Computed values

The 121Sb Mössbauer spectrum of La2NaO6Sb (#148) was studied in r2SCAN meta-GGA, where its Sb isomer shift δ (vs. InSb) equals 8.26 mm/s, its Sb quadrupole coupling constant equals 0.07 mm/s, its antimony electric field gradient (Vzz) equals -0.165 ×10²¹ V/m² and its Sb quadrupolar asymmetry parameter ηQ equals 0.00.
AgBiK2 (#63) was studied in r2SCAN+rVV10, where its avg. Bader charge (K) equals 0.74 e, its avg. Bader charge (Ag) equals -0.35 e and its avg. Bader charge (Bi) equals -1.12 e.